With r2SCAN with HSE06's shift, we obtain for a-Sb₃₉Ge₁₉Te₂₄Se₁₈ (remark: a learned potential made the glass; this method failed a lab check: Tauc gap, between like materials) a calculated optical band gap E_g from the Tauc plot of 0.465 eV. Calculations on amorphous 39Ta₂O₅–41.2TiO₂–8.1Nb₂O₅–11.8SiO₂ (mol%) with r2SCAN with HSE06's shift (remark: a learned potential made the glass) yield a calculated optical band gap E_g from the Tauc plot of 4.241 eV and a refractive index at 633 nm of 2.143. Calculations on a-As₉Se₉₁ with r2SCAN with HSE06's shift (remark: a learned potential made the glass; this method failed a lab check: Tauc gap, between like materials) yield a calculated optical band gap E_g from the Tauc plot of 1.556 eV. With r2SCAN with HSE06's shift, we obtain for a-Sb₂₈Ga₁₀Te₆₂ (remark: a learned potential made the glass; this method failed a lab check: Tauc gap, between like materials) a calculated optical band gap E_g from the Tauc plot of 0.678 eV. Calculations on a-Sb₅₄Si₁₄Se₃₂ with r2SCAN with HSE06's shift (remark: a learned potential made the glass; this method failed a lab check: Tauc gap, between like materials) yield a calculated optical band gap E_g from the Tauc plot of 0.456 eV. Calculations on a-Ge₃₁As₁₃Te₄₄Se₁₂ with r2SCAN with HSE06's shift (remark: a learned potential made the glass; this method failed a lab check: Tauc gap, between like materials) yield a calculated optical band gap E_g from the Tauc plot of 0.673 eV. With r2SCAN with HSE06's shift, we obtain for amorphous 50.4Ta₂O₅–40.6HfO₂–9ZrO₂ (mol%) (remark: a learned potential made the glass) a calculated optical band gap E_g from the Tauc plot of 4.777 eV and a refractive index at 633 nm of 2.112. Calculations on amorphous 49.5HfO₂–28.4ZrO₂–16.8MgO–5.3La₂O₃ (mol%) with r2SCAN with HSE06's shift (remark: a learned potential made the glass) yield a calculated optical band gap E_g from the Tauc plot of 5.343 eV and a refractive index at 633 nm of 2.059. With r2SCAN with HSE06's shift, we obtain for amorphous 82SiO₂–18MgO (mol%) (remark: a learned potential made the glass) a calculated optical band gap E_g from the Tauc plot of 6.744 eV and a refractive index at 633 nm of 1.504. With r2SCAN with HSE06's shift, we obtain for amorphous 80.2Ta₂O₅–19.8SiO₂ (mol%) (remark: a learned potential made the glass) a calculated optical band gap E_g from the Tauc plot of 4.758 eV and a refractive index at 633 nm of 2.049. Calculations on amorphous Si93Sr7 oxynitride with 78% N with r2SCAN with HSE06's shift (remark: a learned potential made the glass) yield a calculated optical band gap E_g from the Tauc plot of 4.968 eV and a refractive index at 633 nm of 1.922. With r2SCAN with HSE06's shift, we obtain for a-Ge₂₄Te₄₄Se₃₂ (remark: a learned potential made the glass; this method failed a lab check: Tauc gap, between like materials) a calculated optical band gap E_g from the Tauc plot of 0.821 eV. Calculations on amorphous 61.8SnO₂–21.2Ga₂O₃–17WO₃ (mol%) with r2SCAN with HSE06's shift (remark: a learned potential made the glass) yield a calculated optical band gap E_g from the Tauc plot of 3.346 eV and a refractive index at 633 nm of 2.007. Calculations on amorphous Sn65Zn35 oxide with r2SCAN with HSE06's shift (remark: a learned potential made the glass) yield a calculated optical band gap E_g from the Tauc plot of 2.135 eV and a refractive index at 633 nm of 2.089. With r2SCAN with HSE06's shift, we obtain for amorphous 52Y₂O₃–48La₂O₃ (mol%) (remark: a learned potential made the glass) a calculated optical band gap E_g from the Tauc plot of 5.067 eV and a refractive index at 633 nm of 2.038. With r2SCAN with HSE06's shift, we obtain for amorphous Ge27Se26Te26S21 (remark: a learned potential made the glass; this method failed a lab check: Tauc gap, between like materials) a calculated optical band gap E_g from the Tauc plot of 1.176 eV. Calculations on a-La₀.₆₂Al₀.₃₈O₁.₂₀₆N₀.₁₉₆ with r2SCAN with HSE06's shift (remark: a learned potential made the glass) yield a calculated optical band gap E_g from the Tauc plot of 3.814 eV and a refractive index at 633 nm of 2.050. With r2SCAN with HSE06's shift, we obtain for a-Sb₅₅S₁₇Te₁₇Se₁₁ (remark: a learned potential made the glass; this method failed a lab check: Tauc gap, between like materials) a calculated optical band gap E_g from the Tauc plot of 0.597 eV. Calculations on amorphous Si85Y15 oxynitride with 63% N with r2SCAN with HSE06's shift (remark: a learned potential made the glass) yield a calculated optical band gap E_g from the Tauc plot of 4.601 eV and a refractive index at 633 nm of 1.904. Calculations on amorphous 47.3HfO₂–19.8Y₂O₃–18.3Al₂O₃–14.5La₂O₃ (mol%) with r2SCAN with HSE06's shift (remark: a learned potential made the glass) yield a calculated optical band gap E_g from the Tauc plot of 5.524 eV and a refractive index at 633 nm of 1.968. With r2SCAN with HSE06's shift, we obtain for amorphous 39.9Ta₂O₅–60.1ZrO₂ (mol%) (remark: a learned potential made the glass) a calculated optical band gap E_g from the Tauc plot of 4.732 eV and a refractive index at 633 nm of 2.164. With r2SCAN with HSE06's shift, we obtain for amorphous 90ZrO₂-10HfO₂ (mol%) (remark: a learned potential made the glass) a calculated optical band gap E_g from the Tauc plot of 5.123 eV and a refractive index at 633 nm of 2.216. With r2SCAN with HSE06's shift, we obtain for amorphous 37Al₂O₃–43.8HfO₂–19.2MgO (mol%) (remark: a learned potential made the glass) a calculated optical band gap E_g from the Tauc plot of 5.756 eV and a refractive index at 633 nm of 1.830. Calculations on a-Ge₂₀As₁₇Si₁₅S₄₈ with r2SCAN with HSE06's shift (remark: a learned potential made the glass; this method failed a lab check: Tauc gap, between like materials) yield a calculated optical band gap E_g from the Tauc plot of 1.618 eV. Calculations on a-Sb₅₆Te₂₉Se₁₅ with r2SCAN with HSE06's shift (remark: a learned potential made the glass; this method failed a lab check: Tauc gap, between like materials) yield a calculated optical band gap E_g from the Tauc plot of 0.533 eV. With r2SCAN with HSE06's shift, we obtain for amorphous 56.1Ta₂O₅–19.3La₂O₃–24.6HfO₂ (mol%) (remark: a learned potential made the glass) a calculated optical band gap E_g from the Tauc plot of 4.849 eV and a refractive index at 633 nm of 2.098. With r2SCAN with HSE06's shift, we obtain for amorphous Zr84Ti16 oxide (remark: a learned potential made the glass) a calculated optical band gap E_g from the Tauc plot of 4.327 eV and a refractive index at 633 nm of 2.227. With r2SCAN with HSE06's shift, we obtain for a-Ge₃₁Sb₃₀Se₃₄S₅ (remark: a learned potential made the glass; this method failed a lab check: Tauc gap, between like materials) a calculated optical band gap E_g from the Tauc plot of 0.540 eV. With r2SCAN with HSE06's shift, we obtain for a-Si₀.₆₁Sr₀.₂₁Al₀.₁₈O₀.₆₈N₀.₆₈ (remark: a learned potential made the glass) a calculated optical band gap E_g from the Tauc plot of 4.902 eV and a refractive index at 633 nm of 1.806. With r2SCAN with HSE06's shift, we obtain for amorphous Ta57La33Hf10 oxide (remark: a learned potential made the glass) a calculated optical band gap E_g from the Tauc plot of 5.076 eV and a refractive index at 633 nm of 2.055. Calculations on a-Ag₁₁Se₆₀S₂₉ with r2SCAN with HSE06's shift (remark: a learned potential made the glass; this method failed a lab check: Tauc gap, between like materials) yield a calculated optical band gap E_g from the Tauc plot of 0.947 eV. Calculations on amorphous Sn73Ga17In10 oxide with r2SCAN with HSE06's shift (remark: a learned potential made the glass) yield a calculated optical band gap E_g from the Tauc plot of 2.324 eV and a refractive index at 633 nm of 2.047.